First-principles data

r2SCAN run on amorphous InGaZnO4, In atom (bonded to 6 O; 4.00 Å from the defect) at interstitial H (charge -1; as H on metal; nearest metals Zn at 1.8 Å, In at 1.8 Å, In at 2.6 Å, In at 3.2 Å and Ga at 3.3 Å) (remark: not checked against measurements; a learned potential made the glass; usually not the lowest form at this charge; includes a lasting rearrangement of the glass; without the cell's charged background, about 0.2 eV higher per unit of positive charge; with the core hole its sign may differ) finished: initial-state In 1s binding-energy shift (relative to its element's mean in the defect-free film) = 0.10 eV, initial-state In 1s binding-energy shift (relative to the same atom without the defect) = -0.03 eV